First-principles data

Calculations on YCuCdP2 (space group P3m1) with DFT (r2SCAN) yield a theoretical energy band gap of 0.0 eV.

Calculations on BiClF<sub>2</sub> (space group #164) with r2SCAN+rVV10 yield an energy relative to competing phases of 73 meV atom⁻¹.

With strained cells' stresses (r2SCAN), we obtain for La<sub>2</sub>SbH<sub>3</sub> (space group #164) (temperature: 300, bands: hse06, carriers: holes, doping: 19) a P-wave modulus (AMSET input) of 112 GPa.

Calculations on Ti2CN (space group I41/amd) with DFT (r2SCAN) yield a signed spin polarisation of the current (majority +, minority −) of 0.0 %.

Calculations on Rh<sub>6</sub>SrSiSb<sub>3</sub> (space group #187) with anisotropic Eliashberg theory in r2SCAN yield a T<sub>c</sub> (anisotropic Eliashberg, r2SCAN) of 0.0 K.

With DFT (r2SCAN), we obtain for MnMoGe (space group #216) a current spin polarization of -100 %, a smallest principal value of the plasma frequency tensor of 4.30 eV, a plasma frequency maximized over polarization directions of 4.30 eV, a ρλ product of 16.2 10⁻¹⁶ Ω m², a best-axis ρλ product of 16.2 10⁻¹⁶ Ω m² and a resistivity–mean free path product along the least favorable axis of 16.2 10⁻¹⁶ Ω m².

With DFT (r2SCAN), we obtain for MgTiCl6 (space group R3) an electronic dielectric permittivity ε<sub>el</sub> (r2SCAN meta-GGA) of 3.66.

With DFT (r2SCAN), we obtain for Zr<sub>2</sub>HfNaN<sub>4</sub> (space group #65) a total magnetic moment per atom of 0.0 Bohr magnetons per atom.

Calculations on KReO4 (space group I41/a) with DFT (r2SCAN) yield a volumetric mass density of 4.73 g/cm³, an energy relative to competing phases of -211 meV atom⁻¹ and a cohesive energy per atom of 5.35 eV/atom. As measured, KReO4 (I41/a) has a density of 4.68 g/cm³ (tetragonal).

With r2SCAN+rVV10, we obtain for Cs4Ni6Sb3As3 (space group P-6m2) a heat of formation of -0.3 eV/atom.

Calculations on AlHg<sub>2</sub>PSe<sub>2</sub> (space group #9) with a calculation of effective masses (r2SCAN on HSE06's structure, without spin-orbit coupling) yield a hole effective mass in the lightest direction of 0.33 m0, a maximum eigenvalue of the hole effective-mass tensor of 6.37 m0, a VB1–VB2 splitting at the VBM of 0.35 eV, a minimum CB to CB+1 separation ΔE<sub>min</sub> around the CBM of 0.97 eV, a smallest separation ΔE<sub>min</sub> to the next band for near-edge hole states of 0.20 eV and a larger of mean m<sub>e</sub>* and mean m<sub>h</sub>* at the r²SCAN level of 0.85 m0.

With optB86b-vdW, we obtain for CuI (space group #194) a total magnetic moment per atom of 0.0 Bohr magnetons per atom.

With DFT (r2SCAN), we obtain for NaAsP2S6 (space group R3) a heat of formation of -0.4 eV/atom.

With r2SCAN+rVV10, we obtain for KTlTe2 (space group P63/mmc) a heat of formation of -0.6 eV/atom.

With DFT (r2SCAN), we obtain for RbMoO<sub>6</sub>I (space group #33) a heat of formation of -1.5 eV/atom.

With r2SCAN+rVV10, we obtain for Li5InS2 (space group P4/nmm) an average volume per atom of 17 Å^3/atom.

With r2SCAN+D4, we obtain for CdB<sub>26</sub>N<sub>26</sub> (space group #150) a total magnetic moment per atom of 0.0 Bohr magnetons per atom.

With DFT (r2SCAN), we obtain for LaTiNbO6 (space group Pc) a total magnetic moment per atom of 0.0 Bohr magnetons per atom.

With anisotropic Eliashberg theory in r2SCAN, we obtain for La4PtZn (space group Pmn21) a T<sub>c</sub> (anisotropic Eliashberg, r2SCAN) of 4.8 K.

Calculations on CuBr (space group #63) with the Wannier-Mott model (on r2SCAN's masses and permittivity) yield a Wannier-Mott exciton radius of 9.1 Å and an excitonic binding energy E<sub>B</sub> from the Mott–Wannier model of 0.189 eV.

With DD-r2SCANH with spin-orbit coupling, we obtain for Ca6La6O3(BO3)8 (space group P-62m) a theoretical energy band gap of 8.2 eV.

Calculations on ScAgSe<sub>2</sub> (space group #166) with hybrid DFT (HSE06) yield a theoretical energy band gap of 1.9 eV.

Calculations on CuLa (space group #63) with DFT (r2SCAN) yield a volumetric mass density of 6.77 g/cm³, an energy relative to competing phases of 15 meV atom⁻¹, a cohesive energy per atom of 4.06 eV/atom and a Fermi-level density of states of 0.76 per eV per atom.

Calculations on ZnYSi (space group #187) with DFT (PBEsol) yield a lowest principal resistivity ρ<sub>min</sub> at 300 K (phonon scattering only) of 17.93 μΩ·cm, an electrical resistivity anisotropy ratio (max/min) of 1.86, a phonon-limited electrical resistivity at 77 K from the Ziman formula of 3.36 μΩ·cm, a temperature coefficient of the phonon-limited resistivity at 300 K of 0.37 % per K, a Drude relaxation time at 300 K of 11.0 fs and a Drude plasma frequency ω<sub>p</sub> from PBEsol of 4.59 eV.